the (110) thortveitite-type cadmium pyroarsenate surface (10.9 Å thick) was studied in GGA-PBEsol, where its surface energy equals 0.48 J/m².
Within LDA, the (112̄0) HgMnSeTe surface [#156] (4.4 Å thick) (remark: not the ground state) is found to have an electron affinity of 4.39 eV.
Within PBE+rVV10L, In₃O₆Ti [#146] is found to have a calculated band gap of 0.00 eV.
Within GGA-PBEsol, Na4AgAu3Te2Se2 [Fmm2] is found to have a highest zone-centre vibration of the computed cell of 177.3 cm⁻¹.
Within r2SCAN+D4, Al substituting for Ga in Ag₃Ga [#221] (substituted fraction x = 1/8) (remark: doubtful) is found to have a density of states within about 0.4 eV of the Fermi level of 0.334 states/eV per atom.
AlBiLaO₆Sc [#146] was studied in SevenNet-0 (machine-learned potential), where its shear modulus (Hill average) equals 44.53 GPa, its Young's modulus (Hill average) equals 119.3 GPa, its elastic constant C11 equals 236.8 GPa, its elastic constant C12 equals 113.6 GPa, its elastic constant C13 equals 68.27 GPa and its elastic constant C33 equals 169.7 GPa.
Within GGA-PBE, the (001) CrB-type calcium monosilicide surface (9.7 Å thick) (remark: doubtful) is found to have a density of states within about 0.2 eV of the Fermi level of 0.260 states/eV per atom.
Within optB88-vdW, the (010) CHfN₂Ti₂ surface [#44] (8.7 Å thick) is found to have a work function of 3.28 eV.
Within GGA-PBE, ordered Sn₀.₅Ge₀.₅Sb [#164] is found to have a density of 6.592 g/cm³, a mean distance to the nearest neighbour of 2.978 Å, a mean distance from Ge to its 6 nearest neighbours of 2.934 Å and a mean distance from Sn to its 6 nearest neighbours of 3.110 Å.
Within GGA-PBEsol, the (100) surface of Co2ZrSi2 [I4/mmm] (7.4 Å film) is found to have a density of states within about 0.2 eV of the Fermi level of 0.992 states/eV per atom.
Within PBEsol+D3, a (110) thin film of gallium antimonide (GaSb) (≈9 Å thick, Sb → P substitution at the outermost Sb sites) is found to have an electron affinity of 4.33 eV.
the (010) BeCd₄Se₂Te₃ surface [#8] (8.6 Å thick) was studied in LAK, where its electron affinity equals 3.64 eV.
As₂Ga₂InSb [#156] was studied in PET-OMAD-S (machine-learned potential), where its volume equals 26.5 Å³ per atom.
the (010) Al₂GaLi₃O₆ surface [#12] (8.5 Å thick) was studied in HSE06@PBE, where its electron affinity equals 2.22 eV.
the (112̄0) C₃GeSi₃Sn surface [#156] (6.8 Å thick) was studied in GGA-PBE, where its electron affinity equals 4.11 eV.
Within optB88-vdW, In substituting for Sn in PtSe₄Sn [#10] (substituted fraction x = 1/4) is found to have a density of states within about 0.4 eV of the Fermi level of 0.278 states/eV per atom.
A sheet of W3Se5S was studied in GGA-PBEsol (remark: doubtful: the cell and its end members may not have kept one structure), where its energy of mixing from WS2 and WSe2 as such sheets equals -0.038 meV/atom.
Within LDA, the (001) facet of barium tellurite (BaTeO₃) [#11] (20.3 Å thick) is found to have an electron affinity of 2.64 eV.
As substituting for S (site 3 of 4) in ordered Hg₀.₂₅Zn₀.₇₅S [#6] (biaxially strained by +2% in the (010) plane ({11-20} in parent hexagonal indices), 1 out of 16 replaced) was studied in PET-OMat-S (machine-learned potential), where its substitution energy equals 1.97 eV.
Within HSE06@PBE, the (100) LaNbO₈Si₂ surface [#119] (6.9 Å thick) is found to have an electron affinity of 3.82 eV.
A neutral Nb vacancy in γ′-Co₃Nb (in the cobalt-rich limit, using a cell of 32 atoms) was studied in MACE-MPA-0 (machine-learned potential), where its defect formation energy equals 2.84 eV.
Within r²SCAN, the (100) polar orthorhombic hafnium dioxide surface [#29] (7.9 Å thick) is found to have an electron affinity of 2.85 eV. In experiments on HfO2 (phase not stated), the electron affinity is 2.7 eV.
Within PW91, the (112̄0) θ-tantalum mononitride surface (7.3 Å thick) is found to have a work function of 4.47 eV. When TaN (phase not stated) is measured, the work function is 4.3 eV (film, approximate, gate metal).
Within revPBE, BaSr [Pm-3m] is found to have a bulk modulus of 19 GPa.